Computed values

[WC] Ni₄B in R-3m: largest spin moment on one atom = 0.408 μB
[DFT (PBEsol)] BaMoV₂O₈ in P-3m1: largest spin moment on one atom = 0.991 μB
[v2-sregTM] NiIn2S4 in I-4: largest spin moment on one atom = 1.256 μB
[DFT-LDA] C₁₂H₁₂Br₂Cl₂CuN₂ in P-1: largest spin moment on one atom = 0.438 μB
[DFT (PBEsol)] MgCrF₅ in C2/c, spin spiral, turn angle 90°: largest spin moment on one atom = 2.780 μB, energy relative to the parallel start = 2.748 meV per Cr atom
[HSE06 hybrid DFT] Cd₂WVN₄ in P-6m2: largest spin moment on one atom = 1.154 μB
[HSE06 hybrid DFT] MnTi2Se4 in C2/m, spins parallel: largest spin moment on one atom = 4.280 μB
[WC] MoCo2Al in Fm-3m, spins up-down-up-down: largest spin moment on one atom = 0.891 μB, energy relative to the parallel start = 39.40 meV per Co atom
[DFT (PBEsol)] H₆VO₃F₃ in R3m: largest spin moment on one atom = 1.843 μB, median energy of the optical transitions = 10.45 eV
[r2SCAN meta-GGA] NaCa₂Fe₂N₃ in Cc: largest spin moment on one atom = 2.661 μB
[r2SCAN meta-GGA] CuFeBr₂I₂ in P1, (010)-plane biaxial strain: +1%: largest spin moment on one atom = 3.729 μB, energy relative to the unstrained cell = 0.444 meV/atom, mean in-plane stress, positive in tension = 0.204 GPa
[HSE06 hybrid DFT] BaSrCrNbO₆ in F-43m, ↑↓↑↓ spin stacking of (001) planes: largest spin moment on one atom = 2.800 μB
[r2SCAN meta-GGA] BaCeAuTe₃ in Cmcm: largest spin moment on one atom = 0.990 μB
[PBEsol+SOC] MnBeSe₂ in P-4m2, two-up, one-down spin sequence: largest spin moment on one atom = 4.134 μB, largest orbital moment on one atom, in size = 0.023 μB, energy relative to the parallel start = -175.2 meV per Mn atom
[HISS] Cu2Cr3TaS8 in R-3m, spins up-up-down: largest spin moment on one atom = 2.767 μB, energy relative to the parallel start = 26.34 meV per Cr atom
[HSE06 hybrid DFT] CrGaBr2F in P4/mmm, spins ferromagnetic: largest spin moment on one atom = 3.672 μB
[r2SCAN meta-GGA] C₁₆H₂₄I₄CuN₂ in C2: largest spin moment on one atom = 0.375 μB
[r²SCAN+rVV10] Ba2MnAl2O6 in R-3m: largest spin moment on one atom = 4.505 μB
[HSE06 hybrid DFT] LiFeF₆ in R-3: largest spin moment on one atom = 2.782 μB
[rev-vdW-DF2] MnC₁₈N₅H₁₆O₄ in P-1, +4.5% strain applied along the [001] axis: largest spin moment on one atom = 3.490 μB
[HSE06 hybrid DFT] Ba2SrMnO6 in Fm-3m: largest spin moment on one atom = 2.960 μB
[r2SCAN meta-GGA] Li₂MnSiSe₄ in I-42m, biaxially strained by +2.25% in the (001) plane, cell otherwise fixed: largest spin moment on one atom = 4.436 μB, energy relative to the unstrained cell = 6.805 meV/atom, mean in-plane stress, positive in tension = 2.048 GPa
[HSE06 hybrid DFT] alpha-MnMoO4-type CrVO₄ in C2/m, under an applied pressure of 1.5 GPa: largest spin moment on one atom = 2.820 μB; vs experiment: CrVO4 (CrVO4 type, Cmcm) at ambient pressure: ordered moment 2.1 μB (for Cr, neutron diffraction)
[HSE06 hybrid DFT] Ca2NiO4 in Fd-3m, on the lattice of Sr2NiO4: largest spin moment on one atom = 2.044 μB